First-principles data

With PBEsol, we obtain for the point defect Ge(As) (site 1 of 2) in Zn2Sn2NAs3 in C2 (1/12 substitution) (remark: doubtful: the moment doesn't fit the electron count, so bands are partly filled on this k-mesh) a calculated gap between filled and empty levels of 0.000 eV.
With HSE06, we obtain for the neutral point defect N(i) in Ta3VN4 in P-6m2 (32-atom simulation cell) a calculated gap between filled and empty levels of 0.000 eV.
Calculations on a neutral S vacancy (site 1 of 2) in Cu2CdSnS3Se in Cm (32-atom cell) with PBEsol yield a calculated gap between filled and empty levels of 0.144 eV.
With HSE06+D3(BJ), we obtain for the point defect Sb(Te) (site 1 of 2) in W2SSeTe2 in P3m1 (doped with 12.5% antimony) a calculated gap between filled and empty levels of 0.000 eV.
With HISS, we obtain for the neutral point defect Tl(Co) in thallium cobalt trichloride in P6_3/mmc (30-atom simulation cell) a calculated gap between filled and empty levels of 0.451 eV, a net spin moment of the cell of 14 μB and a largest spin moment on one atom of 2.722 μB.
Calculations on the point defect Pd(In) in wurtzite indium(III) arsenide in P6_3mc (doped with 12.5% palladium) with AM05 yield a calculated gap between filled and empty levels of 0.000 eV.
Calculations on the point defect Bi(Se) in CdZn2SSe2 in I-4m2 (1/10 substitution) with LDA yield a calculated gap between filled and empty levels of 0.000 eV.
Calculations on Sb substituting for Te (site 6 of 8) in Cd3Zn5Te8 in Cm (1 in 24) with HSE06 yield a calculated gap between filled and empty levels of 0.000 eV.
Calculations on the neutral point defect v(P) (site 2 of 3) in In5AlP3Sb3 in Cm (36-atom simulation cell) with optPBE-vdW yield a calculated gap between filled and empty levels of 0.000 eV.
Calculations on the neutral point defect v(P) (site 1 of 3) in Ga6N2P3As in P3m1 (36-atom simulation cell) with HSEsol (remark: doubtful: the moment doesn't fit the electron count, so bands are partly filled on this k-mesh) yield a calculated gap between filled and empty levels of 0.000 eV, a net spin moment of the cell of 1.5 μB and a largest spin moment on one atom of 0.256 μB.
Calculations on P substituting for Te (next to 3 Sb) in BiSb2Te3 in P-3m1 (1 in 18) with vdW-DF3-opt1 yield a calculated gap between filled and empty levels of 0.000 eV.
Calculations on Pb4SnSeTe4 in I4mm with PBEsol yield a calculated gap between filled and empty levels of 0.126 eV.